{"formula": "amorphous fluorinated silicon oxide (SiOF) with 7 at.% fluorine (simulation cell Si₃₆F₈O₆₈)", "case": "one NO molecule", "xc": "rev-vdW-DF2 on r2SCAN+rVV10 geometries", "remark": "not checked against measurements; the glass is a bond-switching model; the search can miss sites where the gas takes an electron or reacts", "solution energy at the most stable site (relative to the free gas, negative if bound, median of 5 cells) [eV]": -0.28}
{"formula": "bixbyite In₂O₃", "case": "substitutional Ca impurity at the In site (Ca_{In}), charge 0, spin 1/2, on the In site with 6 O at a mean 2.18 Å, about C1 symmetry, nucleus: Ca with 6 O at 2.27 to 2.42 Å, part of the defect, 2.42 Å from the atom with the most spin", "xc": "DD-PBE0 on HSE06 geometries", "remark": "a lower, rearranged state exists", "quadrupole coupling constant e²qQ/h of ⁴³Ca [MHz]": -4.20, "net spin within the atom's Voronoi cell [electrons]": -0.002}
{"formula": "3C-SiC", "case": "substitutional Ta impurity at the C site (Ta_{C}), defect charge +1, Ta in a relaxed off-site position, scattering by free carriers excluded, 1e20 defects per cm³, at 300 K within the RTA", "xc": "r2SCAN + T-matrix and Boltzmann transport", "remark": "this method missed its lab check on dopants that give free carriers; the defect's scattering is probably a little low; may not be converged in the phonon mesh", "frequency below which phonons carry 50% of the heat [THz]": 1.9, "phonon MFP at 50% thermal conductivity accumulation [nm]": 1400}
{"formula": "β-Si3N4(0001) with 6.0 NH2 and 6.0 NH per nm²", "case": "reaction N-H* + SiH2I2 → N-SiH2I* + HI (first ligand exchange), 1.50 nm² cell", "xc": "transition-state theory on RPBE//r2SCAN+rVV10", "remark": "r2SCAN+rVV10 missed its lab check on barriers; the products lie above the transition state", "log rate (base 10, s⁻¹ per free site) with the gas at 1 Torr as the initial state, at 100 °C": -9.6, "log rate (base 10, s⁻¹ per free site) with the gas at 1 Torr as the initial state, at 200 °C": -7.7, "log rate (base 10, s⁻¹ per free site) with the gas at 1 Torr as the initial state, at 300 °C": -6.5, "log rate (base 10, s⁻¹ per free site) with the gas at 1 Torr as the initial state, at 400 °C": -5.6}
{"formula": "the gas-phase dissociative electron attachment e⁻ + Si(NMe2)2 → Si(NMe2)⁻ + NMe2", "xc": "PBE0-D3(BJ)//ωB97X-D3(BJ)", "remark": "not checked against measurements; a ground state's spin is unsure", "thermochemical threshold E_th(0 K) [eV]": 3.14}
{"formula": "H₂ dissociation (H₂* → 2 H*) on Rh(111) with 2.5 preadsorbed Cp ligands per nm²", "case": "cell cross-section 1.57 nm^2", "xc": "RPBE//rev-vdW-DF2", "remark": "an adsorbed state may be short-lived; the reactant is unbound in this method, so this means little; the top lies below the separated reactants or products", "activation energy from the adsorbed reactant [eV]": -0.05}
{"formula": "rutile TiO₂ with 4 Ti replaced by Ge in a supercell of 8 formula units", "case": "one SQS realization, zero-stress geometry, s.g. Cm, axes in the parent rutile setting with a ≤ b", "xc": "LDA", "remark": "the same calculation in PBEsol on the r2SCAN+rVV10 structure missed its lab check", "optical relative permittivity parallel to a": 5.64, "bb component of the electronic dielectric tensor": 5.64, "electronic (ion-clamped) permittivity along c": 6.58}
{"formula": "cubic Cu", "sg": "Fm-3m, cubic", "case": "Cu vacancy at the extrinsic stacking fault on (111)", "xc": "r2SCAN", "remark": "not checked against measurements", "ΔE_seg (site adjacent to the fault plane, nearest position, negative = segregation favored) [eV]": -0.005}
{"formula": "gas-phase reaction Al(CH3CH(CH2)CH3)I2 → AlHI2 + CH3C(CH2)CH3", "xc": "r2SCAN-D4//PBE0-D3(BJ)", "remark": "the same calculation in ωB97M-V missed its lab check", "heat of reaction, ΔH, at 298 K [kJ/mol]": 115.9}
{"formula": "a free-standing (110) film of 16 cation layers cut from monoclinic (P21/c) Hf0.5Zr0.5O2", "case": "Hf and Zr in alternate planes, bare", "xc": "r2SCAN+rVV10", "remark": "not checked against measurements; the k-mesh can miss a band edge", "χ (from bulk CBM, face with higher E_vac) [eV]": 1.92, "depth of the bulk conduction band minimum below vacuum on the lower-vacuum-level side [eV]": 1.75}
{"formula": "amorphous InGaZnO₄", "case": "O atom (bonded to 2 In, 1 Ga and 1 Zn; 2.79 Å from the defect) at an O vacancy (charge 0; the missing O was bonded to 1 In and 2 Zn; nearest metals Zn at 1.9 Å, In at 1.9 Å, Zn at 2.3 Å, Ga at 2.8 Å and Ga at 3.0 Å)", "xc": "r2SCAN", "remark": "not checked against measurements; a learned potential made the glass; with the core hole its sign may differ", "initial-state O 1s core-level binding energy shift relative to the O average in the defect-free film [eV]": 0.23, "change in the atom's initial-state O 1s binding energy on introducing the defect [eV]": -0.17}
{"formula": "isolated K⁰–Pb⁰ atom pair", "case": "lowest-energy state found, classical scattering from the repulsive branch, as a function of c.m. collision energy", "xc": "scalar-relativistic ωB97M-V", "remark": "not checked against measurements", "diffusion cross-section Q⁽¹⁾ at E = 100 eV [Å²]": 5.04, "diffusion cross-section Q⁽¹⁾ at E = 300 eV [Å²]": 3.01, "diffusion cross-section Q⁽¹⁾ at E = 1000 eV [Å²]": 1.60, "diffusion cross-section Q⁽¹⁾ at E = 3000 eV [Å²]": 0.823}
{"formula": "amorphous gallium-zinc oxide (1:2 Ga:Zn)", "case": "quenched, defect-free, sample ID 1", "xc": "HSE06 ΔSCF on r2SCAN geometries", "remark": "such values missed their lab check; a learned potential made the glass", "offset of the mean oxygen 1s minus gallium 2p binding-energy difference from the crystalline beta-Ga₂O₃ value [eV]": -0.09, "change in the mean O 1s − Zn 2p binding energy difference relative to crystalline ZnO [eV]": -0.18}
{"formula": "monoclinic HfO₂", "case": "interstitial Cu (Cuᵢ), N↑ − N↓ equivalent to 0 μB at q = +1 and 1 μB at q = 0", "xc": "r2SCAN", "remark": "one charge is never the lowest (negative U); the host also self-traps holes; such energies were too low in their lab check", "classical (Franck-Condon) emission energy for radiative hole capture at charge 0 [eV]": 2.98}
{"formula": "gas-phase dissociative ionization e⁻ + Cu(OH)(Me-amd) → Cu(OH)⁺ + Me-amd + 2 e⁻", "case": "Me-amd: N,N'-dimethylacetamidinato", "xc": "ωB97M-V//ωB97X-D3(BJ)", "remark": "not checked against measurements", "thermochemical threshold E_th(0 K) [eV]": 11.87}
{"formula": "the reaction NH3* → NH2* + H* on W(110)", "xc": "optB88-vdW//rev-vdW-DF2", "remark": "not checked against measurements", "energy of reaction with all species adsorbed separately [eV]": -0.84}
{"formula": "reaction Ru(cymene)(chd)(g) + 32 O3(g) → Ru(s) + 16 CO2(g) + 11 H2(g) + 32 O2(g)", "case": "chd: 1,3-cyclohexadiene, cymene: p-cymene", "xc": "ωB97M-V with measured sublimation enthalpies", "remark": "this method missed its lab check", "heat of reaction at 298 K (ΔH) [eV]": -125.81}
{"formula": "protonolysis reaction MoCl₄(g) + HCOOH(g) → Mo(HCOO)Cl₃(g) + HCl(g)", "xc": "transition-state theory with Eckart tunneling on ωB97M-V//ωB97X-D3(BJ)", "remark": "this method missed its lab check on rates", "log10 of the reaction efficiency k/k_coll at 100 °C in the high-pressure limit": -7.1, "log10 of the reaction efficiency k/k_coll at 200 °C in the high-pressure limit": -6.5, "log10 of the reaction efficiency k/k_coll at 300 °C in the high-pressure limit": -6.0, "log10 of the reaction efficiency k/k_coll at 400 °C in the high-pressure limit": -5.7}
{"formula": "H-covered Si(111) with one adatom bound to each topmost Si", "case": "etch step (*Si)3Si(OH) + HF(g) → (*Si)2SiF(OH) + *SiH (HF breaking the Si-Si back bond), supercell cross-section 1.15 nm²", "xc": "r2SCAN+rVV10", "remark": "not checked against measurements", "adsorption energy E_ads before reaction (negative = exothermic) [eV]": -0.44, "reaction energy ΔE_r (product relative to isolated reactants) [eV]": -0.56}
{"formula": "elementary step CO* -> C* + O* on the Mo(321) surface", "xc": "RPBE//rev-vdW-DF2", "remark": "not checked against measurements", "energy of reaction with all species adsorbed separately [eV]": -1.21}
{"formula": "amorphous Ga2O3", "case": "O atom (bonded to 3 Ga; 2.85 Å from the defect) at interstitial H (charge +1; as a hydroxyl; nearest metals Ga at 2.4 Å, Ga at 2.5 Å, Ga at 3.0 Å, Ga at 3.3 Å and Ga at 3.4 Å)", "xc": "LAK on r2SCAN geometries", "remark": "such values missed their lab check; a learned potential made the glass", "¹⁷O quadrupolar coupling constant C_Q [MHz]": 6.05}
{"formula": "parallel-stacked 4-layer MoSe₂ with an AbA BcB AbA BcB sequence", "case": "site order bottom to top, uppercase = anion, symmetric double-gate doping, T_el = 300 K, fixed ions, ΔV = V_vac(top) − V_vac(bottom), each extrapolated to the midplane of the outermost atoms", "xc": "LDA", "remark": "the same calculation in r2SCAN+rVV10 missed its lab check", "potential step at a p-type carrier density of 3×10¹³ cm⁻² [mV]": -72.1, "potential step at a p-type carrier density of 1×10¹³ cm⁻² [mV]": -77.7, "potential step at a p-type carrier density of 0.3×10¹³ cm⁻² [mV]": -73.7, "electrostatic potential difference across the undoped stack [mV]": -70.2, "Δφ (0.3×10¹³ electrons/cm²) [mV]": -70.8, "Δφ (1×10¹³ electrons/cm²) [mV]": -69.3}
{"formula": "gas-phase reaction TiCl4(thf) → TiCl4 + THF", "case": "thf: tetrahydrofuran", "xc": "PBE0-D3(BJ)", "remark": "not checked against measurements", "bond dissociation enthalpy (BDE) at 298 K [kJ/mol]": 51.2, "ΔS_rxn at 298 K and 1 bar [J/(mol K)]": 161}
{"formula": "the aqueous cleavage of the Ga-N bond of Ga(OH)2(H2O)-NHGa(OH)2(H2O) (a cluster model of GaN) by Cl⁻", "case": "3 further explicit waters, etchant at 1 mol/L, a path on which the metal first binds the new group", "xc": "ωB97M-V/SMD//B3LYP-D4", "remark": "this method missed its lab check; includes the metal's uptake of water; the metal may hold too few waters; forms with a further bridge, which can be much lower, were left out", "reactant complex (RC) electronic energy relative to infinitely separated reactants [kJ/mol]": -68.0, "ΔE_el(separated reactants → TS1, Ga–Cl formation + H transfer) [kJ/mol]": -59.0, "electronic energy of the intermediate (bond intact, new non-water ligand on the metal) relative to separated reactants [kJ/mol]": -84.1, "electronic energy of TS2 (Ga-N bond cleavage) relative to the separated reactants [kJ/mol]": -24.1, "product complex (PC) electronic energy relative to infinitely separated reactants [kJ/mol]": -89.1}
{"formula": "amorphous In-Ga-Zn oxide (In:Ga:Zn = 5:1:6)", "case": "interstitial H (charge +1)", "xc": "r2SCAN", "remark": "not checked against measurements; a learned potential made the glass; without the cell's charged background, about 0.2 eV higher per unit of positive charge; with the core hole its sign may differ; some sites include a lasting rearrangement of the glass", "initial-state O 1s core-level shift (CLS) in binding energy versus the same atoms in the pristine host, averaged first over non-OH O within a 4 Å radius of the defect and then over 16 defect sites [eV]": 0.08, "initial-state O 1s BE shift (avg. over non-OH O within 4 Å of the defect vs. same atoms without it, min. of 16 sites) [eV]": 0.00, "initial-state O 1s BE shift (avg. over non-OH O within 4 Å of the defect vs. same atoms without it, max. of 16 sites) [eV]": 0.21}
{"formula": "NH3 adsorbed on bare Ir(111)", "case": "coverage 0.98 per nm², intact", "xc": "r2SCAN+rVV10", "energy cost of deforming the surface to its adsorbed geometry [eV]": 0.06, "adsorbate contribution to the deformation energy [eV]": 0.01, "interaction energy between the distorted adsorbate and distorted surface [eV]": -1.48, "E_c^nl contribution to E_ads [eV]": -0.21, "change in zero-point energy upon adsorption [eV]": 0.13, "highest harmonic wavenumber of the adsorbate [cm-1]": 3535}
{"formula": "amorphous carbon-doped silicon oxide (SiCOH) with a methyl/Si molar ratio of one third (represented by Si₃₀C₁₀O₅₅H₃₀)", "case": "reaction Si-O + NH3 → Si-NH2 + H-O of one molecule with one Si-O bond, one site chosen for a low-lying TS, d(Si–O) = 1.63 Å, ∠Si–O–Si = 126°, 4 O on the attacked Si, 2 Si on the leaving O", "xc": "transition-state theory on r2SCAN+rVV10", "remark": "not checked against measurements; the glass is a bond-switching model; may be several orders of magnitude too high; no tunnelling or back reaction", "log₁₀ of the elementary-step rate constant in s⁻¹ once the molecule has reached the bond, at 25 °C": -5.8, "log10 per-bond rate (s⁻¹, equilibrated with 1 bar of gas, 25 °C)": -5.8}
{"formula": "a shorted capacitor of tetragonal (P4mm) PbTiO3 (001) between Ir-ended IrAl(001) electrodes", "case": "17 cation planes thick, ending in TiO2, CsCl-type IrAl strained to fit the film, abrupt single-domain model", "xc": "LDA on r2SCAN+rVV10 geometries", "remark": "the same calculation in r2SCAN+rVV10 missed its lab check; the electrode is strained by up to 8.3%; carriers spilled into the film in r2SCAN+rVV10, so barriers and fields reflect a pinned band edge, not the interface; includes any change in the interface's bonding", "electron barrier change ΔΦ_n upon polarization switching (away from the electrode minus toward it) [eV]": 0.74}
{"formula": "reaction Ni(CO)4* → Ni(CO)3* + CO* on Ni/Si-terminated NiSi(111) precovered with 2.6 H per nm²", "case": "cell cross-section 1.16 nm^2", "xc": "RPBE//rev-vdW-DF2", "remark": "only an estimate, as no saddle converged; the clean surface's value is doubtful", "transition-state energy relative to that on the clean surface, both referenced to the gas phase [eV]": -0.16}
{"formula": "gaseous GaMe(nPr)", "case": "name: methyl(propyl)gallium", "xc": "ωB97X-D3(BJ)", "zero-point vibrational energy (ZPVE) [eV]": 3.503}
{"formula": "O at an interstitial site in amorphous In-Ga oxide (In:Ga = 2:1 at. ratio)", "case": "at a site where it rests at charge 0 as a peroxide ion, with O bonded to Ga at 2.03 Å, In at 2.17 Å, In at 2.58 Å, and O bonded to Ga at 2.13 Å, In at 2.23 Å", "xc": "r2SCAN", "remark": "a learned potential made the glass; not checked against measurements, and a related check on crystals missed; one site in one model", "E(0/2-) - E_VBM [eV]": 1.07}
{"formula": "the second transition state in the aqueous cleavage of the Si-Si bond of SiH2(OH)-Si(SiH3)3 (a cluster model of silicon) by OH⁻", "case": "3 further explicit waters, etchant at 1 mol/L, associative path; at this point: Si-Si breaks", "xc": "ωB97M-V/SMD//B3LYP-D4", "Si(central)–Si(leaving) Wiberg index": 0.53, "IAO charge on the central Si atom [e]": 1.17, "intrinsic atomic orbital (IAO) charge of the departing silicon [e]": -0.35}